Within rev-vdW-DF2, the reaction Ti(CH3)2Cp2(g) + 2/3 Si3H8(g) → TiSi2(s) + 12/5 CpH(g) + 52/15 H2(g) (remark: this method missed its lab check, putting depositions too far uphill) is found to have an electronic reaction energy of 0.76 eV, a reaction free energy with each gas at 1 bar (200 °C) of -1.94 eV, a reaction free energy with each gas at 1 bar (300 °C) of -2.43 eV and a reaction free energy with each gas at 1 bar (400 °C) of -2.92 eV.
the reaction Rh(hfac)(CO)2(g) + 5/4 O2(g) → Rh(s) + CF3CHO(g) + 3/2 CF2O(g) + 1/2 CO2(g) + 3 CO(g) (hfac: hexafluoroacetylacetonate) was studied in rev-vdW-DF2 (remark: this method missed its lab check, putting depositions too far uphill), where its electronic reaction energy equals -1.97 eV, its reaction free energy with each gas at 1 bar (200 °C) equals -5.15 eV, its reaction free energy with each gas at 1 bar (300 °C) equals -5.76 eV and its reaction free energy with each gas at 1 bar (400 °C) equals -6.36 eV.
the reaction Ru(acac)3(g) + 9 (CH3)2NNH2(g) → Ru(s) + 9 CH3NCH2(g) + 9 HCN(g) + 6 CO(g) + 39/2 H2(g) (acac: acetylacetonate) was studied in rev-vdW-DF2 (remark: this method missed its lab check, putting depositions too far uphill), where its electronic reaction energy equals 25.77 eV, its reaction free energy with each gas at 1 bar (200 °C) equals -3.16 eV, its reaction free energy with each gas at 1 bar (300 °C) equals -7.98 eV and its reaction free energy with each gas at 1 bar (400 °C) equals -12.86 eV.
the reaction 3 Rh(CH2CHCH2)3(g) + 8 SiH2I2(g) → Rh3Si4(s) + 4 SiI4(g) + 9 CH3CHCH2(g) + 7/2 H2(g) was studied in RPBE//rev-vdW-DF2 (remark: this method missed its lab check, putting depositions too far uphill), where its electronic reaction energy equals -11.46 eV, its reaction free energy with each gas at 1 bar (200 °C) equals -14.79 eV, its reaction free energy with each gas at 1 bar (300 °C) equals -15.56 eV and its reaction free energy with each gas at 1 bar (400 °C) equals -16.32 eV.
the reaction 2 MoOF4(g) + 3/2 N2H4(g) → Mo(s) + MoO2F2(g) + 3/2 N2(g) + 6 HF(g) was studied in RPBE//rev-vdW-DF2 (remark: this method missed its lab check, putting depositions too far uphill), where its electronic reaction energy equals 1.20 eV, its reaction free energy with each gas at 1 bar (200 °C) equals -2.47 eV, its reaction free energy with each gas at 1 bar (300 °C) equals -3.15 eV and its reaction free energy with each gas at 1 bar (400 °C) equals -3.85 eV.
the reaction Ir(CH2CHCHCH2)Cp(g) + 9 HCOOH(g) → Ir(s) + 18 CO(g) + 29/2 H2(g) was studied in r2SCAN+rVV10//rev-vdW-DF2 (remark: this method missed its lab check, putting depositions too far uphill), where its electronic reaction energy equals 22.34 eV, its reaction free energy with each gas at 1 bar (200 °C) equals 3.69 eV, its reaction free energy with each gas at 1 bar (300 °C) equals 0.59 eV and its reaction free energy with each gas at 1 bar (400 °C) equals -2.54 eV.
Within RPBE//rev-vdW-DF2, the reaction Ni(tmeda)Cl2(g) + 2/3 Si3H8(g) → NiSi(s) + tmeda(g) + SiCl2(g) + 8/3 H2(g) (tmeda: tetramethylethylenediamine) (remark: this method missed its lab check, putting depositions too far uphill) is found to have an electronic reaction energy of -0.83 eV, a reaction free energy with each gas at 1 bar (200 °C) of -2.95 eV, a reaction free energy with each gas at 1 bar (300 °C) of -3.33 eV and a reaction free energy with each gas at 1 bar (400 °C) of -3.72 eV.
the reaction Ni(tmeda)Cl2(g) + 2 SiH3CH3(g) → NiSi2(s) + tmeda(g) + C2H2(g) + 4 H2(g) + 2 HCl(g) (tmeda: tetramethylethylenediamine) was studied in RPBE//rev-vdW-DF2 (remark: this method missed its lab check, putting depositions too far uphill), where its electronic reaction energy equals 3.25 eV, its reaction free energy with each gas at 1 bar (200 °C) equals -0.38 eV, its reaction free energy with each gas at 1 bar (300 °C) equals -1.00 eV and its reaction free energy with each gas at 1 bar (400 °C) equals -1.64 eV.
the reaction 3/2 NiAl(s) + Ni(EtCp)2(g) → 1/2 Ni5Al3(s) + 19/2 C(s) + 9/2 CH4(g) was studied in rev-vdW-DF2 (remark: this method missed its lab check, putting depositions too far uphill), where its electronic reaction energy equals -6.07 eV, its reaction free energy with each gas at 1 bar (200 °C) equals -8.10 eV, its reaction free energy with each gas at 1 bar (300 °C) equals -8.47 eV and its reaction free energy with each gas at 1 bar (400 °C) equals -8.82 eV.
Within RPBE//rev-vdW-DF2, the reaction Co(iPr-dad)2(g) + 2 SiH4(g) → CoSi2(s) + 4 CH3CHCH2(g) + 4 HCN(g) + 6 H2(g) (iPr-dad: 1,4-diisopropyl-1,4-diazabutadiene) (remark: this method missed its lab check, putting depositions too far uphill) is found to have an electronic reaction energy of 4.08 eV, a reaction free energy with each gas at 1 bar (200 °C) of -5.08 eV, a reaction free energy with each gas at 1 bar (300 °C) of -6.75 eV and a reaction free energy with each gas at 1 bar (400 °C) of -8.41 eV.
Within r2SCAN+rVV10//rev-vdW-DF2, the reaction MoO2Br2(g) + 5 SiH2Cl2(g) → MoSi2(s) + SiBr2(g) + 2 SiO(g) + 10 HCl(g) (remark: this method missed its lab check, putting depositions too far uphill) is found to have an electronic reaction energy of 10.50 eV, a reaction free energy with each gas at 1 bar (200 °C) of 5.93 eV, a reaction free energy with each gas at 1 bar (300 °C) of 5.04 eV and a reaction free energy with each gas at 1 bar (400 °C) of 4.15 eV.
the reaction TaF5(g) + 5/3 (CH3)3CNH2(g) → TaN(s) + 5/3 CH3C(CH2)CH3(g) + 1/3 N2(g) + 5 HF(g) was studied in r2SCAN+rVV10//rev-vdW-DF2 (remark: this method missed its lab check, putting depositions too far uphill), where its electronic reaction energy equals 5.72 eV, its reaction free energy with each gas at 1 bar (200 °C) equals 2.56 eV, its reaction free energy with each gas at 1 bar (300 °C) equals 1.97 eV and its reaction free energy with each gas at 1 bar (400 °C) equals 1.38 eV.
the reaction W((CH3)3CN)2(N(CH3)2)2(g) + 2/3 Si3H8(g) → WSi2(s) + 2 CH3C(CH2)CH3(g) + 2 CH3NCH2(g) + 5/3 H2(g) + 2 NH3(g) was studied in r2SCAN+rVV10//rev-vdW-DF2 (remark: this method missed its lab check, putting depositions too far uphill), where its electronic reaction energy equals 1.30 eV, its reaction free energy with each gas at 1 bar (200 °C) equals -2.96 eV, its reaction free energy with each gas at 1 bar (300 °C) equals -3.79 eV and its reaction free energy with each gas at 1 bar (400 °C) equals -4.62 eV.
the reaction Nb(CH3O)5(g) + 2 SiCl4(g) → NbSi2(s) + 5 CO(g) + 7/2 H2(g) + 8 HCl(g) was studied in r2SCAN+rVV10//rev-vdW-DF2 (remark: this method missed its lab check, putting depositions too far uphill), where its electronic reaction energy equals 17.01 eV, its reaction free energy with each gas at 1 bar (200 °C) equals 6.42 eV, its reaction free energy with each gas at 1 bar (300 °C) equals 4.60 eV and its reaction free energy with each gas at 1 bar (400 °C) equals 2.77 eV.
the reaction Ti(N(CH3)2)2Cl2(g) + 11/6 [AlCl3]2(g) + 9/2 H2(g) → Al3Ti(s) + 2/3 AlCl3(g) + 2 CH3NCH2(g) + 11 HCl(g) was studied in r2SCAN+rVV10//rev-vdW-DF2 (remark: this method missed its lab check, putting depositions too far uphill), where its electronic reaction energy equals 16.91 eV, its reaction free energy with each gas at 1 bar (200 °C) equals 12.17 eV, its reaction free energy with each gas at 1 bar (300 °C) equals 11.26 eV and its reaction free energy with each gas at 1 bar (400 °C) equals 10.37 eV.